Computed values

initially unpassivated silver (111) surface with bromine adsorbed to an areal density of 10.4 atoms/nm² (0.86 nm² surface cell) was studied in r2SCAN+rVV10 (remark: a rebuilt layer, which a real surface needn't reach; from a provisional projection), where its average Br-Ag ICOHP for added Br bonded to 4 Ag (at least one of them more than 0.6 Å above the Br) equals -0.84 eV and its average Br-Ag bond order (ICOBI) for added Br bonded to 4 Ag (at least one of them more than 0.6 Å above the Br) equals 0.15.